According to PET-OMat-S (machine-learned potential), a neutral missing As atom (VAs) (next to 2 Al and 2 In) in monoclinic InAl<sub>3</sub>As<sub>3</sub>Sb in C2 (48-atom cell, chemical potentials of the pure elements) has a defect formation enthalpy ΔH<sub>f</sub> of 2.7 eV.

According to mBEEF, a neutral missing Pb atom (VPb) in monoclinic PbSeO<sub>4</sub> in P2<sub>1</sub>/c (24-atom cell, chemical potentials of the pure elements) (remark: doubtful: it includes the strain energy of another functional's geometry) has a defect formation enthalpy ΔH<sub>f</sub> of 6.8 eV.

According to PBEsol, a neutral Cu vacancy (site 1 of 5) in AgCu7 in P2/m (32-atom cell, Cu-rich) has a defect formation enthalpy ΔH<sub>f</sub> of 1.3 eV.

According to PBEsol, a neutral In vacancy (next to 4 P) in In3GaP2Sb2 in R3m (32-atom cell, from the pure elements) has a defect formation enthalpy ΔH<sub>f</sub> of 3.4 eV.